Simulation summary

When a Zn atom (bonded to 5 O at 1.90 to 2.21 Å) in amorphous indium-zinc oxide (2:1 In:Zn) (non-defective cell, melt-quench realization 6) is calculated with r2SCAN with semicore states (remark: such values missed their lab check; a learned potential made the glass), the ⁶⁷Zn C_Q is 12.9 MHz.
We ran r2SCAN with semicore states on a Zn atom (bonded to 4 O at 1.94 to 2.01 Å) in amorphous In-Zn oxide (In:Zn = 1:5) (defect-free, quenched sample 4) (remark: such values missed their lab check; a learned potential made the glass) and found that its ⁶⁷Zn C_Q is 22.1 MHz.
When a Zn atom (bonded to 5 O; 3.06 Å from the defect) at interstitial H (charge -1; as a hydroxyl; nearest metals Zn at 2.3 Å, Zn at 2.3 Å, Zn at 2.4 Å, Zn at 2.6 Å and Zn at 2.9 Å) in amorphous gallium-zinc oxide (1:5 Ga:Zn) is calculated with LAK on r2SCAN geometries (remark: such values missed their lab check; a learned potential made the glass; it may ionize in a larger cell; metals trap two of the electrons, and in HSE06 such forms are almost never as stable as charge +1; includes a lasting rearrangement of the glass; the sign means little, as η is near 1), the ⁶⁷Zn C_Q is 8.7 MHz.
When a Zn atom (bonded to 4 O; 3.60 Å from the defect) at interstitial H (charge +1; as a hydroxyl; nearest metals Zn at 2.3 Å, Zn at 2.3 Å, Zn at 2.6 Å, Zn at 2.9 Å and In at 3.0 Å) in amorphous indium-zinc oxide (1:1 In:Zn) is calculated with HSE06 on r2SCAN geometries (remark: such values missed their lab check; a learned potential made the glass), the ⁶⁷Zn C_Q is 27.1 MHz.
We ran HSE06 on r2SCAN geometries on a Zn atom (bonded to 4 O; 3.51 Å from the defect) at an O vacancy with one H 2.3 Å away (charge -1; as H on metal; the missing O was bonded to 1 Ga and 3 Zn; the metals nearest to the vacant site are Ga at 1.5 Å, Zn at 1.7 Å, Zn at 1.7 Å, Zn at 2.6 Å and In at 3.4 Å) in amorphous indium gallium zinc oxide with an atomic ratio of In:Ga:Zn = 1:3:6 (remark: such values missed their lab check; a learned potential made the glass; metals trap two of the electrons, and in HSE06 such forms are almost never as stable as charge +1) and found that its ⁶⁷Zn C_Q is 23.6 MHz.
When a Zn atom (bonded to 4 O; 3.60 Å from the defect) at an O vacancy holding two H (charge 0; as two H on metals; the missing O was bonded to 1 Ga and 3 Zn; nearest metals Ga at 1.8 Å, Zn at 2.1 Å, Zn at 2.2 Å, Zn at 3.1 Å and Zn at 3.2 Å) in amorphous gallium-zinc oxide (1:2 Ga:Zn) is calculated with HSE06 on r2SCAN geometries (remark: such values missed their lab check; a learned potential made the glass; includes a lasting rearrangement of the glass), the ⁶⁷Zn C_Q is -17.7 MHz.
When a Zn atom (bonded to 4 O; 2.86 Å from the defect) at an O vacancy holding two H (charge 0; as two H on metals; the missing O was bonded to 2 Ga and 1 Zn; nearest metals Ga at 1.7 Å, Ga at 2.0 Å, Zn at 2.4 Å, Zn at 3.0 Å and Zn at 3.3 Å) in amorphous Ga-Zn oxide (Ga:Zn = 1:1) is calculated with LAK on r2SCAN geometries (remark: such values missed their lab check; a learned potential made the glass), the ⁶⁷Zn C_Q is 23.0 MHz.
When a Zn atom (bonded to 4 O; 3.67 Å from the defect) at an O vacancy (charge +2; the missing O was bonded to 1 Ga and 3 Zn; nearest metals Zn at 1.7 Å, Zn at 2.4 Å, Ga at 2.4 Å, Zn at 3.0 Å and Ga at 3.3 Å) in amorphous In-Ga-Zn oxide (In:Ga:Zn = 1:1:2) is calculated with HSE06 on r2SCAN geometries (remark: such values missed their lab check; a learned potential made the glass; includes a lasting rearrangement of the glass), the ⁶⁷Zn C_Q is -20.1 MHz.
When a Zn atom (bonded to 4 O; 3.14 Å from the defect) at an O vacancy holding one H (charge +1; as H on metal; the missing O was bonded to 4 Zn; nearest metals Zn at 1.9 Å, Zn at 1.9 Å, Zn at 2.4 Å, Zn at 3.1 Å and Zn at 3.2 Å) in amorphous In-Zn oxide (In:Zn = 1:2) is calculated with DFT-r2SCAN (remark: such values missed their lab check; a learned potential made the glass), the ⁶⁷Zn C_Q is 19.8 MHz and the ηQ is 0.79.
When a Zn atom (bonded to 5 O; 3.66 Å from the defect) at an O vacancy with one H 2.8 Å away (charge -1; as H on metal; the missing O was bonded to 2 Ga and 2 Zn; the metals nearest to the vacant site are Ga at 1.5 Å, Ga at 1.6 Å, Zn at 2.5 Å, Zn at 2.8 Å and Ga at 3.6 Å) in low-density amorphous InGaZnO4 (5.24 g/cm³) is calculated with LAK on r2SCAN geometries (remark: such values missed their lab check; a learned potential made the glass; metals trap two of the electrons, and in HSE06 such forms are almost never as stable as charge +1), the ⁶⁷Zn C_Q is 9.6 MHz.
When a Zn atom (bonded to 4 O; 3.26 Å from the defect) at an O vacancy holding one H (charge +1; as H on metal; the missing O was bonded to 2 Ga and 1 Zn; nearest metals Ga at 1.7 Å, Zn at 1.8 Å, Ga at 3.0 Å, Zn at 3.3 Å and Ga at 3.5 Å) in amorphous gallium-zinc oxide (2:1 Ga:Zn) is calculated with LAK on r2SCAN geometries (remark: such values missed their lab check; a learned potential made the glass), the ⁶⁷Zn C_Q is 24.4 MHz.
When a Zn atom (bonded to 3 O; to 4 O without the defect; 2.46 Å from the defect) at an O vacancy holding one H (charge +1; as H on metal; the missing O was bonded to 1 In and 3 Zn; nearest metals Zn at 1.7 Å, Zn at 2.2 Å, In at 2.2 Å, Zn at 2.5 Å and Zn at 3.2 Å) in amorphous indium-zinc oxide (1:3 In:Zn) is calculated with DFT-r2SCAN (remark: such values missed their lab check; a learned potential made the glass), the ⁶⁷Zn C_Q is 50.8 MHz and the ηQ is 0.39.